AlMe3 adsorbed on fluorinated hexagonal La2O3(0001), with 15.0 F per nm², adsorbed as the whole molecule, 0.83 per square nanometre
functional: r2SCAN+rVV10
remark: one of several forms of this termination; the surface is metastable, as it has a lower form
shortest adsorbate–surface C–La distance: 2.88 Å
shortest adsorbate–surface Al–F distance: 1.87 Å
largest Al-C bond length change upon adsorption: 0.056 Å